crystal; space group; system; method; remark; result
Hf₄SbN₄Br₂; R3̄m; gap: HSE06, wavelength: 248, period: 100, width: 30, height: 150; Meep, on r2SCAN+rVV10; -; "wire-grid PER at 248 nm 42.8 dB; wire-grid transmittance T at λ = 248 nm 42 %"
Na₂Cu₂SeS; Pmmn; -; HSE06; -; "calculated smallest direct gap 1.40 eV; calculated fundamental gap including spin–orbit effects 1.39 eV"
Li₂CuTaSe₄; P4̄2m; -; HSE06; -; volume 28.3 A^3/atom
GdTiMoO₆; Pmc2₁; -; r2SCAN+U; -; bulk elastic modulus 177 GPa
Zr₃TiNb₄O₁₂N₄; Cm; -; HSE06; -; "calculated fundamental gap including spin–orbit effects 2.45 eV; crystallographic density D_x 4.96 g/cm³; energy relative to the most stable decomposition products 58 meV per atom"
CaZrO3; R-3; (10-14) surface; r2SCAN; -; specific surface energy 1.08 J/m²
RbCu₂I₂Br; Imm2; -; r2SCAN+rVV10; -; volume 31.3 A^3/atom
Sn₃TaO₈; Immm; wavelength: 633, thickness: 10; r2SCAN; -; "minimum ħω_p over polarizations 0.92 eV; median-to-maximum ratio of the plasma frequencies along the three principal axes 0.99; reflectance R at λ = 633 nm 8 %; negative of the ratio of the real to the imaginary part of the permittivity at 633 nm 0.00; color coordinate L* 33; CIE a* 1"
Mg₂GeP₂Se; I4̄m2; -; r2SCAN+rVV10; -; "crystallographic density D_x 3.14 g/cm³; energy relative to the most stable decomposition products 79 meV per atom; cohesive energy (E_coh) 3.59 eV per atom"
Ba₂ZrSbO₆; R3; -; r2SCAN with independent particles and HSE06's gap, where absorption reaches 1 per μm; by direct transitions alone, 0.11 eV above the indirect gap; photon energy at α = 1 × 10⁴ cm⁻¹ 3.29 eV
LaSbO4; P21/c; (100) surface; r2SCAN; -; ionization potential 5.97 eV
Pd₂PtP₄S₂; P2₁/c; -; r2SCAN+rVV10; -; net spin moment 0.00 μB/atom